Within PBE, IrCo₆(100) surface (C2/m) (film thickness 8.2 Å) (remark: doubtful: it includes the strain energy of another functional's geometry) is found to have a surface formation energy of 2.55 J/m^2.

Within PET-OMat-S (machine-learned potential), the (010) surface of FeNiB2 (P21/m) (4.5 Å film) is found to have a surface formation energy of 2.81 J/m^2.

Within LDA, the (100) surface of IrSbS (Pmn21) (11.5 Å film) is found to have a surface formation energy of 1.73 J/m^2.

ordered Hf₀.₂₅Ti₀.₇₅N(010) surface (C2/m) (film thickness 7.6 Å) was studied in PBEsol, where its surface formation energy equals 3.03 J/m^2.

Within PBEsol, ScInAlN₃(112̄0) surface (P3m1) (film thickness 4.7 Å) is found to have a surface formation energy of 2.48 J/m^2.

YNi₂Ge₂(100) surface (I4/mmm) (film thickness 8.1 Å) was studied in MACE-MPA-0 (machine-learned potential), where its surface formation energy equals 1.36 J/m^2.

Within PBEsol, Ga₂AlP₃(112̄0) surface (P3m1) (film thickness 3.9 Å) (remark: doubtful: it includes the strain energy of another functional's geometry) is found to have a surface formation energy of 0.73 J/m^2.

PtPdTe₄(001) surface (P2₁/c) (film thickness 9.9 Å) was studied in SevenNet-l3i5 (machine-learned potential), where its surface formation energy equals 0.14 J/m^2.

ordered Ga₀.₅Al₀.₅As(010) surface (Pmc2₁) (film thickness 6.9 Å) was studied in PBE (remark: doubtful: it includes the strain energy of another functional's geometry), where its surface formation energy equals 0.63 J/m^2.

AuIn(110) surface (P4/mmm) (film thickness 13.0 Å) was studied in revPBE+D3(BJ) (remark: doubtful: it includes the strain energy of another functional's geometry), where its surface formation energy equals 0.97 J/m^2.

Within PBEsol, HfTaC₂(112̄0) surface (R3̄m) (film thickness 9.6 Å) is found to have a surface formation energy of 3.82 J/m^2.

Within r²SCAN+rVV10, the (11-20) surface of SnGeSSe (R3m) (6.0 Å film) (remark: doubtful: it includes the strain energy of another functional's geometry) is found to have a surface formation energy of 0.46 J/m^2.

Within PET-MAD-S 1.6 (machine-learned potential), a (101̄0)-oriented surface of WN (tungsten mononitride) (P6₃mc) (film thickness 7.5 Å) is found to have a surface formation energy of 1.31 J/m^2.

InGaAlP₃(010) surface (Cm) (film thickness 4.0 Å) was studied in LAK (remark: doubtful: it includes the strain energy of another functional's geometry), where its surface formation energy equals 0.69 J/m^2.

AgAl₃(100) surface (C2/m) (film thickness 9.6 Å) was studied in PBE+D3(BJ) (remark: doubtful: it includes the strain energy of another functional's geometry), where its surface formation energy equals 1.03 J/m^2.

V₂Cl(001) surface (C222) (film thickness 5.7 Å) was studied in LDA (remark: doubtful: it includes the strain energy of another functional's geometry), where its surface formation energy equals 4.32 J/m^2.

TiGa₃(111) surface (Pm3̄m) (film thickness 9.1 Å) was studied in PBEsol, where its surface formation energy equals 0.63 J/m^2.

Within rSCAN, In₂CS(112̄0) surface (P3m1) (film thickness 7.6 Å) (remark: doubtful: it includes the strain energy of another functional's geometry) is found to have a surface formation energy of 0.85 J/m^2.

Within r²SCAN+D3(BJ), Al₃P₂As(100) surface (Pmn2₁) (film thickness 5.9 Å) (remark: doubtful: it includes the strain energy of another functional's geometry) is found to have a surface formation energy of 1.16 J/m^2.

Within SevenNet-0 (machine-learned potential), Ga₂AlAs₂Sb(010) surface (Cm) (film thickness 6.3 Å) is found to have a surface formation energy of 0.48 J/m^2.

Within PBEsol, MnFe₃(112̄0) surface (P6̄m2) (film thickness 4.9 Å) (remark: doubtful) is found to have a surface formation energy of 3.96 J/m^2.

Within PBEsol, NbMo₂(010) surface (Fmmm) (film thickness 11.3 Å) is found to have a surface formation energy of 2.87 J/m^2.

The (11-20) surface of Si2CGe (P3m1) (8.6 Å film) was studied in PBE+D3(BJ) (remark: doubtful: it includes the strain energy of another functional's geometry), where its surface formation energy equals 0.51 J/m^2.

Within PET-MAD-S 1.6 (machine-learned potential), a (110)-oriented surface of CdTe (cadmium telluride) (film thickness 7.0 Å) is found to have a surface formation energy of 0.32 J/m^2.

The (001) surface of Al2SiO5 (Cmcm) (9.1 Å film) was studied in PBEsol, where its surface formation energy equals 1.32 J/m^2.

C54 titanium digermanide(010) surface (Fddd) (film thickness 4.3 Å) was studied in vdW-DF2 (remark: doubtful: it includes the strain energy of another functional's geometry), where its surface formation energy equals 0.77 J/m^2.

Within SevenNet-0 (machine-learned potential), PtHg₂GaPb₂(112̄0) surface (R3̄m) (film thickness 4.7 Å) is found to have a surface formation energy of 0.26 J/m^2.

Within rev-vdW-DF2, the (100) surface of CaMnCoP2 (I-4m2) (7.6 Å film) (remark: doubtful: it includes the strain energy of another functional's geometry) is found to have a surface formation energy of 2.04 J/m^2.

The (100) surface of Li2AuNiO4 (I-4m2) (10.8 Å film) was studied in MACE-MPA-0 (machine-learned potential), where its surface formation energy equals 0.40 J/m^2.

ordered Zr₀.₅Ti₀.₅O₂(100) surface (Pmma) (film thickness 3.9 Å) was studied in r²SCAN, where its surface formation energy equals 0.80 J/m^2.

Within PET-OMAD-S+D3(BJ) (machine-learned potential), beta-cuprous chloride(112̄0) surface (film thickness 3.8 Å) is found to have a surface formation energy of 0.35 J/m^2.

LiVF₄(110) surface (I4₁/a) (film thickness 3.4 Å) was studied in SevenNet-0 (machine-learned potential), where its surface formation energy equals 0.04 J/m^2.